formula	functional	remark	result
amorphous Zn80Sn20 oxide	r2SCAN+rVV10	a learned potential made the glass; this method failed its lab check; its conductivities tend to be low	Allen-Feldman thermal conductivity at 100 K 0.464 W/m-K; Allen-Feldman thermal conductivity at 150 K 0.595 W/m-K; Allen-Feldman thermal conductivity at 200 K 0.682 W/m-K; Allen-Feldman thermal conductivity at 250 K 0.741 W/m-K; Allen-Feldman thermal conductivity at 400 K 0.830 W/m-K; Allen-Feldman thermal conductivity at 500 K 0.856 W/m-K
amorphous Ge<sub>22</sub>As<sub>29</sub>Sb<sub>10</sub>Te<sub>39</sub> (at.%)	r2SCAN+rVV10	a learned potential made the glass; this method failed its lab check; its conductivities tend to be low	Allen-Feldman thermal conductivity at 100 K 0.137 W/m-K; Allen-Feldman thermal conductivity at 150 K 0.143 W/m-K; Allen-Feldman thermal conductivity at 200 K 0.145 W/m-K; Allen-Feldman thermal conductivity at 250 K 0.146 W/m-K; Allen-Feldman thermal conductivity at 400 K 0.148 W/m-K; Allen-Feldman thermal conductivity at 500 K 0.148 W/m-K
amorphous Ta<sub>2</sub>O<sub>5</sub>–TiO<sub>2</sub>–ZrO<sub>2</sub> (24.2 mol% Ta<sub>2</sub>O<sub>5</sub>, 41 mol% TiO<sub>2</sub>, 34.8 mol% ZrO<sub>2</sub>)	r2SCAN+rVV10	a learned potential made the glass; this method failed its lab check; its conductivities tend to be low	Allen-Feldman thermal conductivity at 600 K 1.05 W/m-K
amorphous Sb48Ga8Te44	r2SCAN+rVV10	a learned potential made the glass; this method failed its lab check; its conductivities tend to be low	Allen-Feldman thermal conductivity at 600 K 0.152 W/m-K
amorphous ZrO<sub>2</sub>–HfO<sub>2</sub>–Nb<sub>2</sub>O<sub>5</sub>–SrO (40.7 mol% ZrO<sub>2</sub>, 29.4 mol% HfO<sub>2</sub>, 13 mol% Nb<sub>2</sub>O<sub>5</sub>, 16.9 mol% SrO)	r2SCAN+rVV10	a learned potential made the glass; this method failed its lab check; its conductivities tend to be low	Allen-Feldman thermal conductivity at 600 K 0.944 W/m-K
amorphous HfO<sub>2</sub>–Al<sub>2</sub>O<sub>3</sub>–TiO<sub>2</sub> (58.6 mol% HfO<sub>2</sub>, 14.9 mol% Al<sub>2</sub>O<sub>3</sub>, 26.4 mol% TiO<sub>2</sub>)	r2SCAN+rVV10	a learned potential made the glass; this method failed its lab check; its conductivities tend to be low	Allen-Feldman thermal conductivity at 600 K 1.06 W/m-K
amorphous As16Ge14Se70	r2SCAN+rVV10	a learned potential made the glass; this method failed its lab check; its conductivities tend to be low	Allen-Feldman thermal conductivity at 600 K 0.144 W/m-K
amorphous Ta<sub>2</sub>O<sub>5</sub>–TiO<sub>2</sub>–Nb<sub>2</sub>O<sub>5</sub> (66.4 mol% Ta<sub>2</sub>O<sub>5</sub>, 27.6 mol% TiO<sub>2</sub>, 6 mol% Nb<sub>2</sub>O<sub>5</sub>)	r2SCAN+rVV10	a learned potential made the glass; this method failed its lab check; its conductivities tend to be low	Allen-Feldman thermal conductivity at 100 K 0.368 W/m-K; Allen-Feldman thermal conductivity at 150 K 0.503 W/m-K; Allen-Feldman thermal conductivity at 200 K 0.600 W/m-K; Allen-Feldman thermal conductivity at 250 K 0.671 W/m-K; Allen-Feldman thermal conductivity at 400 K 0.794 W/m-K; Allen-Feldman thermal conductivity at 500 K 0.836 W/m-K